| Compound | Case | Functional | Remark | Result |
|---|---|---|---|---|
| cyclo[CH2CH2CH2CH2CH2]* → cyclo[CH2CH2CH2CH2CH]* + H* on Rh(111) | - | r²SCAN+rVV10//rev-vdW-DF2 | the same calculation in rev-vdW-DF2 missed its lab check; the slab's lower magnetic state isn't used | activation energy from the adsorbed reactant 0.58 eV; saddle-point energy with respect to the gaseous reactant -0.23 eV |
| acac ligand fragmentation (acac* → CH3C(O)CHC(CH2)O* + H*) on Mo(111) | acac: acetylacetonate | rev-vdW-DF2 | this method missed its lab check | activation energy from the adsorbed reactant 0.37 eV |
| dissociation of cyclo[CH(O)CH2CH2CHCHCH2CH2CH]* into COD* and O* on the Ru(0001) surface | cod: 1,5-cyclooctadiene | RPBE//rev-vdW-DF2 | - | activation energy from the adsorbed reactant 0.74 eV |
| CH2CH* → CH2* + CH* on the Si-terminated C49-TiSi2(021) surface (a < c < b) | - | RPBE//rev-vdW-DF2 | the barrier may be too low, as DFT didn't follow the whole path | activation energy from the adsorbed reactant 1.01 eV |
| reaction Al(CH3CH(CH2)CH3)2(EtCp)* → Al(CH3CH(CH2)CH3)2* + (EtCp)* on Al/Co-terminated CoAl(110) | - | RPBE//rev-vdW-DF2 | the program warned about an electronic state | activation energy from the adsorbed reactant 0.18 eV |
| reaction Ni(Me-amd)* → Ni* + Me-amd* on Al/Ni-terminated NiAl(110) precovered with 5.3 Al(CH3) per nm² | 0.94 nm² cell, Me-amd: N,N'-dimethylacetamidinate | r²SCAN+rVV10//rev-vdW-DF2 | the same calculation in rev-vdW-DF2 missed its lab check on clean surfaces' barriers; an adsorbed state may be short-lived; the saddle has no imaginary mode on a rigid slab | activation energy from the adsorbed reactant 0.52 eV; Ea of the reverse step, with the products adsorbed apart as the reference 1.10 eV |
| surface reaction cyclo[CH(SiH3)CHCHCHCH]* → (C5H5)* + SiH3* over the Si-terminated (10-12) plane of TaSi2 | - | rev-vdW-DF2 | this method missed its lab check; an adsorbed state has a lower form, perhaps behind a barrier | activation energy from the adsorbed reactant 0.26 eV |
| elementary step BBB* + * → B2* + B* on NiSi2(111) with Si termination | - | RPBE//rev-vdW-DF2 | the surface itself rearranges; the top lies below the separated reactants or products | activation energy from the adsorbed reactant 0.85 eV |
| CCHCH2CHCCHCH2CO(a) → CCHCH2CHCCCH2CO(a) + H(a) on the Ir(111) facet | - | optB88-vdW//rev-vdW-DF2 | the same calculation in rev-vdW-DF2 missed its lab check | activation energy from the adsorbed reactant 0.69 eV |
| TiHNF* → TiNF* + H* on N/Ti-terminated TiN(100) | - | RPBE//rev-vdW-DF2 | - | activation energy from the adsorbed reactant 1.66 eV |
| dissociation of adsorbed SiH3Br into SiH2Br* and H* on Si-terminated t-MoSi2(112) (tetragonal) | - | rev-vdW-DF2 | this method missed its lab check | activation energy from the adsorbed reactant 0.42 eV; saddle-point energy with respect to the gaseous reactant 0.02 eV |
| transfer of one hydrogen atom from adsorbed MoO(NH2)Cl4 to the Mo/N-terminated β-Mo2N(001) surface to leave adsorbed MoO(NH)Cl4 | - | optB88-vdW//rev-vdW-DF2 | the same calculation in rev-vdW-DF2 missed its lab check | activation energy from the adsorbed reactant 1.21 eV |